Task: estimate the WC result for a nanosheet of titanium selenide TiSe2.
Answer: CBM depth below vacuum 5.64 eV

Q: What does r²SCAN+D3(BJ) give for a nanosheet of copper iodide CuI?
A: The CBM depth below vacuum is 2.39 eV.

Task: estimate the PBE+D3(BJ) result for a sheet of InGaS2 (two layers, turned 180°, S over S) (remark: doubtful).
Answer: CBM depth below vacuum 4.87 eV

Q: What does optB86b-vdW give for a nanosheet of indium telluride InTe (2L, θ = 180°, Te-over-hollow registry)?
A: The CBM depth below vacuum is 4.24 eV.

Q: What does DFT (PBE) give for a nanosheet of In2TeSe (bilayer, 180° twist, Se on top of In) (remark: doubtful)?
A: The CBM depth below vacuum is 4.22 eV.

Q: What does DFT (LDA) give for a sheet of WSSe (two layers, parallel, S over W) (remark: doubtful)?
A: The CBM depth below vacuum is 3.56 eV.

Task: estimate the DFT (r2SCAN) result for a sheet of MoTe2 (two layers, turned 180°, Te over Mo).
Answer: CBM depth below vacuum 3.88 eV

Task: estimate the DFT (LDA) result for a sheet of WSe2 (two layers, turned 180°, Se over a hollow).
Answer: CBM depth below vacuum 3.87 eV

Q: What does hybrid DFT (HSE06) give for a sheet of InSe (two layers, parallel, Se over Se)?
A: The CBM depth below vacuum is 4.23 eV.

Task: estimate the hybrid DFT (HSE06) result for a sheet of GeC (two layers, turned 180°, C over Ge).
Answer: CBM depth below vacuum 2.71 eV

Task: estimate the DFT (LDA) result for a sheet of WS2 (two layers, parallel, S over S).
Answer: CBM depth below vacuum 4.08 eV

Task: estimate the vdW-DF-C09 result for a nanosheet of MoSSe (remark: doubtful).
Answer: CBM depth below vacuum 3.76 eV

Task: estimate the DFT (r2SCAN) result for a nanosheet of WSeTe (two monolayers in the same orientation, selenium above tungsten) (remark: doubtful).
Answer: CBM depth below vacuum 3.20 eV

Task: estimate the DFT (LDA) result for a nanosheet of ZrAsBr (two monolayers in the same orientation, arsenic above bromine) (remark: doubtful).
Answer: CBM depth below vacuum 3.90 eV

Q: What does DFT (LDA) give for a nanosheet of bismuth sulfide Bi2S3 (2L, parallel orientation, S eclipsing S)?
A: The CBM depth below vacuum is 5.61 eV.

Task: estimate the DFT (r2SCAN) result for a nanosheet of platinum telluride PtTe2.
Answer: CBM depth below vacuum 4.09 eV